## amorphous Si₃N₄ film surface with NH₂ and NH site densities of 4.3 and 4.3 nm⁻², respectively, Mo(CO)6 adsorbed on a full inhibitor layer of benzotriazole (bound by benzotriazole + NH2* → C6H4N3* + NH3; 3.4 per nm²), less one molecule per cell,, 1.16 nm² cell
optB88-vdW//r2SCAN+rVV10 results
remark: not checked against measurements; one patch of a glass that a learned potential made; the slab has a lower form
molecular adsorption energy (negative if bound): -0.89 eV

## clean tungsten (110) surface, MoO2Cl2 adsorbed on a full inhibitor layer of 3-hexyne (bound by hexyne → C6H9* + ½ H2; 3.4 per nm²), less one molecule per cell,, 1.48 nm² cell
r2SCAN+rVV10 results
remark: not checked against measurements
molecular adsorption energy (negative if bound): -4.78 eV

## amorphous SiO₂ with 4.1 OH per 100 Å² of surface, tricarbonyl(1,3-cyclohexadiene)ruthenium adsorbed on a full inhibitor layer of trimethoxy(propyl)silane (bound by Si(nPr)(OMe)3 + H* → SiC5H13O2* + CH4O; 2.8 per nm²), 1.45 nm² cell
ωB97M-V//r2SCAN+rVV10 results
remark: not checked against measurements; one patch of a glass that a learned potential made; the slab has a lower form
molecular adsorption energy (negative if bound): -0.66 eV

## clean ruthenium (0001) surface, methoxo(methyl)bis(methylcyclopentadienyl)hafnium adsorbed on a full inhibitor layer of pyridine (bound by pyridine → pyridine*; 2.5 per nm²), 1.57 nm² cell
rev-vdW-DF2//r2SCAN+rVV10 results
remark: not checked against measurements
molecular adsorption energy (negative if bound): -0.75 eV

## amorphous Al₂O₃ with 7.2 OH per 100 Å² of surface, MoO2Cl2 adsorbed on a full inhibitor layer of methanesulfonic acid (bound by MeSO3H + OH* → CH3SO3* + H2O; 3.6 per nm²), 1.11 nm² cell
ωB97M-V//r2SCAN+rVV10 results
remark: not checked against measurements; one patch of a glass that a learned potential made; the slab has a lower form
molecular adsorption energy (negative if bound): -0.98 eV

## clean TiN(100), H2O adsorbed on a full inhibitor layer of pyridine (bound by pyridine → C5H4N* + ½ H2; 4.5 per nm²), 1.78 nm² cell
r2SCAN+rVV10 results
remark: this method missed its lab check on layers' densities and losses
molecular adsorption energy (negative if bound): -1.00 eV

## clean copper (111) surface, H2 adsorbed on a full inhibitor layer of iodoethane (bound by EtI → C2H5* + I*; 2.7 per nm²), 1.48 nm² cell
rev-vdW-DF2//r2SCAN+rVV10 results
remark: r2SCAN+rVV10 missed its lab check on layers' densities and losses
molecular adsorption energy (negative if bound): -0.05 eV

## amorphous HfO₂ with 6.7 OH per 100 Å² of surface, H2O adsorbed on a full inhibitor layer of hexamethyldisilazane (bound by SiMe3(NHSiMe3) + H* → SiC3H9* + SiC3H11N; 2.5 per nm²), 1.19 nm² cell
optB88-vdW//r2SCAN+rVV10 results
remark: r2SCAN+rVV10 missed its lab check on layers' densities and losses; one patch of a glass that a learned potential made
molecular adsorption energy (negative if bound): -0.95 eV